{"compound": "monoclinic TaNb3As2Bi2", "space_group": "Cm", "method": "DFT-PBEsol", "ρ [g/cm³]": 10.82, "average nearest-neighbor distance ⟨dNN⟩ [Å]": 2.656, "length of lattice vector a [Å]": 12.41, "b-axis length [Å]": 3.589, "c-axis lattice parameter [Å]": 7.375, "cell angle beta (conventional cell) [°]": 106.3}
{"compound": "magnesium lead oxide MgPbO2", "system": "freestanding sheet", "method": "DFT-r2SCAN", "remark": "doubtful", "EA [eV]": 1.87}